crystal, symmetry, theory, result
CuLuEuTe3, "Cmcm, No. 63", r2SCAN+rVV10 shifted to the HSE06 gap, refractive index at 589 nm (along a) 3.09; refractive index at 589 nm (along b) 3.10; refractive index at 589 nm (along c) 3.15
Ca2RhPtZn, Imm2, r²SCAN, width of hyperbolic range 0.00 eV; mean interband ε2 from 800 to 2500 nm 22
UY2Rb2Te6, "C2/m, No. 12", r2SCAN+rVV10, mean Bader charge (Rb) 0.80 e; mean Bader charge (Y) 1.87 e; mean Bader charge (U) 1.81 e; mean Bader charge (Te) -1.19 e
AgPt5, "Cmmm, No. 65", r²SCAN, states at Fermi level with spin-orbit coupling 1.04 per eV per atom
Cr2SiO6, "Pnnm, No. 58", r2SCAN+U, site moments (Cr) 1.91 μB
InNi4La, "Cmmm, No. 65", r²SCAN, interband ε2 (3 eV) 10; interband ε2 (5 eV) 7.2
Al3Zn5Y2, "P-4m2, No. 115", r²SCAN, permittivity at 633 nm (ε1) -0.61; permittivity at 633 nm (ε2) 23
CaV2(HPO4)(PO4)2, P21/c, r2SCAN+U, field gradient Vzz (Ca) 2.54 ×10²¹ V/m²; field gradient's asymmetry (Ca) 0.25; quadrupole coupling size (Ca) 2.50 MHz; highest NQR line (Ca) 0.533 MHz; field gradient Vzz (H) 2.57 ×10²¹ V/m²; field gradient's asymmetry (H) 0.19